{"compound": "In2Ga2Sb3P", "space_group": "No. 160", "system": "+2% (0001) biaxial strain", "method": "PBE", "density of states at the Fermi energy [states/eV per atom]": 0.112, "energy difference ΔE with respect to the unstrained lattice [meV per atom]": 6.247, "average in-plane stress (tensile positive) [GPa]": 1.619}